DFT results

Within HSE06, La4Pd5In (space group P4/mmm) is found to have an average volume per atom of 23 Å³ per atom.
Within TM, V2NbCu3 (space group P4/mmm) is found to have an average volume per atom of 13 Å³ per atom.
Within MS1, Rb2LaInTe4 (space group P2/m) is found to have an average volume per atom of 40 Å³ per atom.
InGa3BP5 (space group R3m) (under biaxial strain of -0.75% in the (11-20) plane) was studied in GFN1-xTB (tight binding), where its average volume per atom equals 21 Å³ per atom.